First-principles data

Crystal & Symmetry & Case & Theory & Remark & Result \\
\hline
CaF2 & Fm-3m & Cl migration by the vacancy mechanism, path: the lowest for long-range travel, on F's site, paired with a vacancy of F, charge +1 & DFT-PBEsol & not checked against measurements & migration barrier 0.45 eV; activation volume for migration (positive when the barrier increases with pressure) 3.9 Å3; strain derivative of the migration barrier for biaxial strain in the (001) plane (tensile positive), minimum over orientations -49 meV/%; biaxial strain sensitivity of the activation energy for migration, (001) plane, tension positive, signed maximum over orientations -1 meV/%; minimum strain derivative of the migration barrier over orientations, uniaxial stress along [110] (tensile strain positive) -55 meV/%; upper limit over orientations of the slope of hopping barrier versus tensile strain, uniaxial loading along [110] 30 meV/% \\
scandium trialuminide (Al$_3$Sc) & Pm$\bar{3}$m & vacancy-assisted Ir migration, Al-site substitutional–vacancy pair, vacancy also on the Al site & optB86b-vdW on r2SCAN geometries & not checked against measurements; activation energies built on it missed their lab check & E$_m$ (3D) 1.79 eV; peak energy of the highest impurity–vacancy exchange step, measured from the most strongly bound impurity–vacancy pair 1.79 eV \\
the Co vacancy on Si-terminated fluorite CoSi2(111) & - & ideal cut, lowest-energy termination & DFT-PBEsol & the same calculation in r2SCAN missed its lab check on pure metals' adatoms; the saddle point is unconfirmed; this ideal face wouldn't be stable in equilibrium & migration barrier 1.35 eV \\
vacancy on the La sublattice at the Si-terminated (001) surface of ThSi$_2$-type LaSi$_2$ & - & non-reconstructed surface, lowest-γ termination & DFT-PBEsol & the same calculation in r2SCAN missed its lab check on pure metals' adatoms; its lowest form is 2 × Si vacancy plus Si on La's site plus Si adatom; a lower path may exist; this ideal face wouldn't be stable in equilibrium & E$_m$ (faster of two perpendicular surface axes) 3.74 eV; saddle-point energy relative to the unreconstructed defect (along the faster of two perpendicular surface axes) 0.63 eV; migration barrier E$_m$ along the slower of two orthogonal in-plane axes 3.91 eV; migration barrier counted from the lowest metastable state on its path (along the slower of two perpendicular surface axes) 3.85 eV; saddle-point energy relative to the unreconstructed defect (along the slower of two perpendicular surface axes) 0.80 eV \\
tungsten carbide (WC) & P$\bar{6}$m2 & Si diffusing interstitially & RPBE on r2SCAN geometries & not checked against measurements & migration barrier within the (001) plane 2.51 eV; upper bound on the barrier to 3D long-range migration, E$_m$ 5.56 eV; highest saddle-point energy along the Si diffusion path relative to bulk Si 8.08 eV \\
TiAlN$_2$ & I4$_1$/amd & W diffusing interstitially, atomically ordered alloy & RPBE on r2SCAN geometries & not checked against measurements & activation energy for migration in the [100] direction 1.79 eV; highest saddle-point energy along the W diffusion path relative to bulk W 11.62 eV; relative energy of the true interstitial configuration, referenced to the most stable configuration with the atom on a host site 1.44 eV; migration barrier for purely interstitial diffusion, without occupying a host lattice site 1.32 eV \\
dititanium nitride (Ti$_2$N) & P4$_2$/mnm & vacancy-assisted Si migration, Ti-site substitutional–vacancy pair, vacancy also on the Ti site & PBEsol on r2SCAN geometries & not checked against measurements; activation energies built on it missed their lab check & E$_m$ (3D) 2.26 eV; peak energy of the highest impurity–vacancy exchange step, measured from the most strongly bound impurity–vacancy pair 2.23 eV \\
zirconium monosilicide (ZrSi) & Cmcm & vacancy on the Zr sublattice (V$_{Zr}$) & DFT-PBEsol & the same calculation in r2SCAN missed its lab check on diffusion in compounds; a lower path may exist & a-axis diffusion barrier 3.37 eV; total activation enthalpy of diffusion along [100], ΔH$_f$ + ΔH$_m$, at stoichiometry and 300 °C 5.81 eV; migration energy E$_m$ (∥ b) 4.82 eV; Q$_b$ (formation plus migration), stoichiometric composition at 300 °C 7.26 eV; activation energy for migration along [001] 3.37 eV; activation enthalpy for diffusion parallel to c, ΔH$_f$ + ΔH$_m$, at stoichiometry and 300 °C 5.81 eV \\
pentatungsten trisilicide (W$_5$Si$_3$) & I4/mcm & complex of one W atom on an Si site and one Si vacancy & RPBE & the same calculation in r2SCAN missed its lab check on diffusion in compounds; a lower path may exist & migration barrier perpendicular to the c axis 4.89 eV; activation energy for diffusion in the basal plane (formation + migration), stoichiometric crystal at 300 °C 5.80 eV; activation energy for migration along [001] 3.26 eV; activation enthalpy for diffusion parallel to c, ΔH$_f$ + ΔH$_m$, at stoichiometry and 300 °C 4.18 eV; activation energy for c-axis migration, measured from the lowest-lying metastable configuration on the path 2.38 eV \\
Ni adatom on Al-terminated D513 Ni2Al3(0001) & - & non-reconstructed surface, lowest-γ termination & DFT-r2SCAN & this method missed its lab check on pure metals' adatoms; this ideal face wouldn't be stable in equilibrium & migration barrier 1.59 eV; diffusion activation energy Q = E$_f$ + E$_m$, stoichiometric crystal at 300 °C 2.37 eV \\
Mo3Si & Pm-3n & interstitial Mo & RPBE & the same calculation in r2SCAN missed its lab check on diffusion in compounds; its lowest form is Mo on Si's site plus Si interstitial & migration barrier 0.80 eV; activation energy for diffusion (formation + migration), stoichiometric crystal at 300 °C 7.76 eV; migration barrier relative to the lowest metastable state along the path 0.52 eV \\
rhodium silicide (RhSi) & Pnma & complex of one Si atom on an Rh site and one Rh vacancy & RPBE & the same calculation in r2SCAN missed its lab check on diffusion in compounds; a lower path may exist & a-axis diffusion barrier 2.55 eV; total activation enthalpy of diffusion along [100], ΔH$_f$ + ΔH$_m$, at stoichiometry and 300 °C 6.72 eV; migration barrier along the a axis relative to the lowest metastable state on the path 2.47 eV; migration energy E$_m$ (∥ b) 2.37 eV; Q$_b$ (formation plus migration), stoichiometric composition at 300 °C 6.55 eV; migration energy along b, referenced to the lowest-energy metastable state on the migration path 2.29 eV \\
ruthenium aluminide (RuAl) & Pm$\bar{3}$m & vacancy-assisted Fe migration, Al-site substitutional–vacancy pair, vacancy also on the Al site & PBEsol on r2SCAN geometries & not checked against measurements; activation energies built on it missed their lab check & E$_m$ (3D) 3.97 eV; peak energy of the highest impurity–vacancy exchange step, measured from the most strongly bound impurity–vacancy pair 3.97 eV \\
cubic yttria & - & Al diffusing interstitially, path: the lowest for long-range travel, charge +3 & DFT-PBEsol & not checked against measurements & migration barrier 1.78 eV; activation volume for migration (positive when the barrier increases with pressure) -4.3 Å3; strain derivative of the migration barrier for biaxial strain in the (001) plane (tensile positive), minimum over orientations -12 meV/%; biaxial strain sensitivity of the activation energy for migration, (001) plane, tension positive, signed maximum over orientations 75 meV/%; minimum strain derivative of the migration barrier over orientations, uniaxial stress along [110] (tensile strain positive) -47 meV/%; upper limit over orientations of the slope of hopping barrier versus tensile strain, uniaxial loading along [110] 85 meV/% \\
α-beryllia & - & H diffusing interstitially, path: the lowest for long-range travel within one plane, charge +1 & DFT-PBEsol & not checked against measurements & migration barrier 0.56 eV \\
titanium trialuminide (TiAl$_3$) & I4/mmm & migration of the Al vacancy, diffusion of the material's own atoms & optB86b-vdW on r2SCAN geometries & not checked against measurements; an upper bound; activation energies built on it missed their lab check & migration barrier within the (001) plane 0.70 eV; upper bound on the barrier to 3D long-range migration, E$_m$ 1.10 eV \\